Simulation summary

Cr6InSi [Pm-3], neutral silicon antisite on the indium site, supercell of 32 atoms / SCAN / density of states within about 0.4 eV of the Fermi level 0.702 states/eV per atom
Mg2ZnGa9 [P4/mmm] / hybrid DFT (HSE06) / density of states within about 0.4 eV of the Fermi level 0.310 states/eV per atom